[RPBE//rev-vdW-DF2] the reaction Rh(EtCp)(cod)* → Rh(cyclo[C(CHCH3)CHCHCHCH])(cod)* + H* on Rh(211), cod: 1,5-cyclooctadiene (remark: an adsorbate's ring lies on the surface, and has nearly left its metal; the reactant is unbound in this method, so this means little): reaction barrier measured from the adsorbed reactant = 0.72 eV
[RPBE//rev-vdW-DF2] reaction N2H4* → 2 NH2* on Ru(0001) precovered with 1.3 hfac per nm², 1.59 nm² cell, hfac: hexafluoroacetylacetonate: reaction barrier measured from the adsorbed reactant = 0.58 eV, activation energy of the reverse reaction from the separately adsorbed products = 1.50 eV
[rev-vdW-DF2] reaction MoCp(CO)2(NO)* → Mo(cyclo[CCHCHCHCH])(CO)2(NO)* + H* on Mo(111) (remark: this method missed its lab check; an adsorbate's ring lies on the surface, and has nearly left its metal; the barrier may be too low, as DFT didn't follow the whole path; it probably has a faster way to split): reaction barrier measured from the adsorbed reactant = 1.01 eV
[r²SCAN+rVV10//rev-vdW-DF2] elementary step HCOOH* → CHOH* + O* on CH2CHCH2-covered Ir(211) with 1.8 preadsorbed CH2CHCH2 per nm², slab cell with a surface area of 1.09 nm² (remark: the same calculation in rev-vdW-DF2 missed its lab check on clean surfaces' barriers): reaction barrier measured from the adsorbed reactant = 0.78 eV, activation energy of the reverse reaction from the separately adsorbed products = 1.28 eV, ΔE_a,app (covered − clean), with gas-phase reference states = 0.14 eV